Computed values

LiBa2LuSi2 (Pccm) was studied in r2SCAN+rVV10, where its density equals 4.83 g/cm³, its energy above competing phases equals 21 meV/atom, its cohesive energy equals 3.91 eV/atom and its states at Fermi level equals 0.03 per eV per atom.
Within HSE06, with the vacuum from r2SCAN+rVV10, the (010) monoclinic Zn₂ZrTiN₄ surface (Pc, no. 7) is found to have an ionisation energy by HSE06 of 5.18 eV and an electron affinity by HSE06 at the most stable face of 2.50 eV.